| Formula | Space group | Case | Theory | Third-order force as a percentage of the second-order force for classical thermal displacements | Four-phonon percentage of the total scattering rate of heat-carrying phonons | Percentage of κ_lat carried by phonon coherences |
|---|---|---|---|---|---|---|
| orthorhombic ordered Sn0.25Ge0.75O2 | Immm | calculated at 600 K | r2SCAN | 15 | 8 | 7 |
| Sr2MnAsO6 | I4/m | at 600 K | r2SCAN+U | 20 | 18 | 25 |
| rhombohedral AlSiP | R3m | calculated at 300 K | r2SCAN | 15 | 7 | 0.00 |
| B19 WIr | Pmma | at 300 K | r2SCAN | 12 | 20 | 0.00 |